Formula; Symmetry; Case; Method; Remark; Work function Φ [eV]
BaCu4P2; C2/m; (110) surface, 11.4 Å film; r2SCAN meta-GGA; -; 4.4
tetragonal YCu4P2; No. 136; (001)-oriented surface, 5.6 Å thick layer; HSE06 hybrid DFT; -; 4.1
monoclinic Sr2Pt2In; No. 15; (100)-oriented surface, 14.9 Å thick layer; r2SCAN+D3(BJ)-ATM; -; 2.8
LuLaO2; R-3m; (11-20) surface, 8.4 Å film; WC; -; 2.1
Sc6IrCo5; Cmmm; (010) surface, 13.1 Å film; HSE06 hybrid DFT; -; 3.9
Au3Sn2Ge2; C2/m; (110) surface, 11.3 Å film; GGA-PBEsol; -; 4.3
SnSb3Te6; Cm; sheet, 2 layers; DFT-LDA; -; 5.0
CaZn3Al; I4mm; (100) surface, 10.4 Å film; r2SCAN meta-GGA; -; 3.8
rhombohedral Ti2Ni2Zn3; No. 166; (10-11)-oriented surface, 10.7 Å thick layer; r2SCAN+rVV10; -; 3.4
tetragonal Y5Ru4Ni; No. 123; (101)-oriented surface, 13.2 Å thick layer; r2SCAN+rVV10; -; 3.3
orthorhombic Y2Ni2Sn; No. 71; (010)-oriented surface, 8.3 Å thick layer; DFT-LDA; -; 4.1
orthorhombic Ti3Ir2NiInAl2; No. 38; (010)-oriented surface, 12.5 Å thick layer; TASK; -; 4.0
monoclinic Ti8ZnSb2; No. 12; (100)-oriented surface, 13.5 Å thick layer; GGA-PBEsol; -; 4.1
Mn3Rh; -; thin film exposing the (111) face, ~8 Å thick; rVV10; -; 5.2
tetragonal HfCuGeSi; No. 129; (101)-oriented surface, 10.3 Å thick layer; DFT-LDA; -; 5.1
tetragonal Sc4RuZn; No. 123; (101)-oriented surface, 12.4 Å thick layer; GGA-PBEsol; -; 3.0
La2NiSb; Pnma; (010) surface, 11.2 Å film; r2SCAN+rVV10; -; 3.2
monoclinic Ge9C; No. 8; (010)-oriented surface, 5.8 Å thick layer; GGA-PBEsol; -; 4.8
Pd8Cu; -; thin film exposing the (110) face, thickness ≈ 12 Å, indexed as {100} in the underlying cubic cell; GGA-PBEsol; -; 5.2
1T-niobium(IV) telluride; -; nanosheet, 1L; MVS; -; 4.9
tetragonal Hf5Ru4Ni; No. 123; (101)-oriented surface, 12.5 Å thick layer; GGA-PBEsol; -; 3.8
monoclinic Pt4Ni5; No. 12; (110)-oriented surface, 6.7 Å thick layer; GGA-PBEsol; -; 5.3
RuRh8; -; thin film exposing the (100) face, approx. thickness: 8 Å, orientation: {110} (parent cubic basis), substitution: Co for outermost Rh; HSE06 hybrid DFT; doubtful; 4.2
tetragonal YGeS; No. 129; (100)-oriented surface, 11.2 Å thick layer; HISS+SOC; -; 4.3